Computed values

monoclinic ZrO2 [P21/c], Li on Zr's site, charge -1, C1 symmetry by HSE06 at r²SCAN's lattice -> mean distance from Li to 2 O neighbours (for the defect's Li) 1.985 Å, bond length O-O (at the defect) 1.452 Å